Simulation summary

* Pnma NiGe(101) on P42/mnm MnO2(110): r²SCAN+rVV10 (remark: this method failed a lab check: work of separation) work of separation 2.11 J m⁻²
* Cmcm V2B3(010) on P-6m2 ZrTe(10-10): r²SCAN+rVV10 work of separation 1.76 J m⁻², shortest distance across the interface 2.56 Å, work function of V₂B₃ minus that of ZrTe -0.53 eV
* film of rutile-type RuO₂(100) on bixbyite Dy₂O₃(110): r²SCAN+rVV10 (remark: this method failed a lab check: work of separation) work of separation 1.36 J m⁻²
* film of CsCl-type HoRh(110) on CrVO4-type InVO₄(001): r²SCAN+rVV10 (remark: this method failed a lab check: work of separation) work of separation 2.67 J m⁻²
* film of orthorhombic V₆Si₅(110) on orthorhombic BiTaO₄(010): r²SCAN+rVV10 (remark: this method failed a lab check: work of separation) work of separation 1.00 J m⁻²
* Os(0001) on HfO2(101) (tetragonal zirconia structure): r²SCAN+rVV10 (remark: this method failed a lab check: a work of adhesion's change between two substrates) work of separation 1.50 J m⁻², W_adh (upper limit 2 × metal surface energy) 1.50 J m⁻², contact angle 126 degrees
* P63/mmc Mo2GaC(0001) on P21/m ZrS3(001): r²SCAN+rVV10 (remark: this method failed a lab check: work of separation) work of separation 2.69 J m⁻²
* film of tetragonal SnO₂(100) on o-Zr₃N₄(101): r²SCAN+rVV10 work of separation 2.07 J m⁻², shortest distance across the interface 1.98 Å, potential step due to the interface dipole 1.83 eV
* film of orthorhombic CaTi₂O₄(001) on monoclinic Y₂Si₂O₇(010): r²SCAN+rVV10 (remark: this method failed a lab check: work of separation) work of separation 1.84 J m⁻²
* P2/c GdTaO4(001) on Pnma YScO3(100): r²SCAN+rVV10 work of separation 1.80 J m⁻², shortest distance across the interface 2.15 Å, potential step due to the interface dipole 0.81 eV
* film of orthorhombic perovskite NaMgF₃(010) on cubic Mg₂Ge(111): r²SCAN+rVV10 work of separation 0.81 J m⁻², shortest distance across the interface 2.00 Å, potential step due to the interface dipole -1.66 eV
* CuZn(110) coating on PbWO₄(001) (scheelite structure): r²SCAN+rVV10 (remark: this method failed a lab check: a work of adhesion's change between two substrates) work of separation 0.48 J m⁻², W_adh (upper limit 2 × metal surface energy) 0.48 J m⁻², contact angle 135 degrees
* film of hexagonal Al₅C₃N(0001) on trigonal Pd₃P₂S₈(0001): r²SCAN+rVV10 work of separation 0.12 J m⁻², shortest distance across the interface 2.75 Å, potential step due to the interface dipole -0.35 eV
* P4/nmm ZrS(001) on I4/mcm Cr5B3(001): r²SCAN+rVV10 work of separation 3.45 J m⁻², shortest distance across the interface 2.24 Å, work function of ZrS minus that of Cr₅B₃ -1.02 eV
* Fm-3m BaS(100) on P-3m1 CaO2H2(0001): r²SCAN+rVV10 work of separation 0.61 J m⁻², shortest distance across the interface 2.12 Å, potential step due to the interface dipole 1.46 eV
* film of orthorhombic Sr₂Sn(001) on rhombohedral Ba₃As₂O₈(011̄2): r²SCAN+rVV10 work of separation 0.79 J m⁻², shortest distance across the interface 2.45 Å, potential step due to the interface dipole 1.03 eV
* film of cubic YP(100) on hexagonal Co(101̄0): r²SCAN+rVV10 work of separation 2.66 J m⁻², shortest distance across the interface 2.19 Å, work function of YP minus that of Co -0.77 eV
* film of tetragonal Ga₂AsP(001) [zincblende (100)] on tetragonal WO₃(001): r²SCAN+rVV10 work of separation 0.85 J m⁻², shortest distance across the interface 1.87 Å, potential step due to the interface dipole -1.71 eV
* Ia-3 In2O3(110) on P2/c MgWO4(110): r²SCAN+rVV10 work of separation 2.10 J m⁻², shortest distance across the interface 1.96 Å, potential step due to the interface dipole -0.88 eV
* P-3m1 SiTe2(0001) on P42/mnm CoF2(100): r²SCAN+rVV10 (remark: this method failed a lab check: work of separation) work of separation 0.26 J m⁻²
* film of cubic SiGe(110) on orthorhombic perovskite BaTiO₃(010): r²SCAN+rVV10 work of separation 1.71 J m⁻², shortest distance across the interface 1.70 Å, potential step due to the interface dipole 1.53 eV
* film of tetragonal ZrSiSe(001) on cubic YN(100): r²SCAN+rVV10 (remark: this method failed a lab check: work of separation) work of separation 0.80 J m⁻²
* Mo(110) coating on SrO(001) (rock salt structure): r²SCAN+rVV10 (remark: this method failed a lab check: a work of adhesion's change between two substrates) work of separation 1.20 J m⁻², W_adh (upper limit 2 × metal surface energy) 1.20 J m⁻², contact angle 130 degrees
* film of monoclinic MoTe₂(001) on hexagonal SrPd₅(101̄0): r²SCAN+rVV10 work of separation 1.48 J m⁻², shortest distance across the interface 2.50 Å, work function of MoTe₂ minus that of SrPd₅ -0.58 eV
* Au(001) coating on MgSiN₂(010) (β-NaFeO2 structure): r²SCAN+rVV10 (remark: this method failed its lab check) work of separation 1.18 J m⁻², W_adh (upper limit 2 × metal surface energy) 1.18 J m⁻², contact angle 99 degrees
* R-3c Ti2O3(01-12) on P31c Si3N4(10-10): r²SCAN+rVV10 (remark: this method failed a lab check: work of separation) work of separation 2.24 J m⁻²
* film of cubic MgAg(110) on hexagonal Na₃P(101̄1): r²SCAN+rVV10 (remark: this method failed a lab check: work of separation) work of separation 0.75 J m⁻²
* Cmcm NbB(111) on Pnma PtSi(101): r²SCAN+rVV10 work of separation 3.44 J m⁻², shortest distance across the interface 2.08 Å, work function of NbB minus that of PtSi -0.92 eV
* film of cubic Ge(100) on monoclinic Al₂O₃(100): r²SCAN+rVV10 work of separation 0.37 J m⁻², shortest distance across the interface 2.68 Å, potential step due to the interface dipole -0.26 eV
* film of tetragonal BaCu₂O₂(100) on rhombohedral GeSb₂Te₄(0001): r²SCAN+rVV10 work of separation 0.53 J m⁻², shortest distance across the interface 2.53 Å, potential step due to the interface dipole -0.79 eV
* film of orthorhombic Ag₃Sn(001) on orthorhombic BaAg₂(011): r²SCAN+rVV10 work of separation 1.30 J m⁻², shortest distance across the interface 2.80 Å, work function of Ag₃Sn minus that of BaAg₂ 2.16 eV
* film of cubic CsH(111) on monoclinic MgWO₄(010): r²SCAN+rVV10 work of separation 0.17 J m⁻², shortest distance across the interface 3.24 Å, potential step due to the interface dipole -1.40 eV